DFT results

According to DFT-HSE06, a Si dangling bond backed by two O and one Si near the SiO₂/Si(111) interface (1.4 Å into the amorphous SiO2 from interface 1, total charge +1, reaction: Si-H → bare Si + H in a nearby bond) (remark: one path at one site in one model; this method missed its lab check) has a transition-state energy relative to the neutral passivated site and a hole at the Si valence-band maximum of 2.85 eV and an EFS relative to neutral passivated site + hole at Si VBM of 2.38 eV.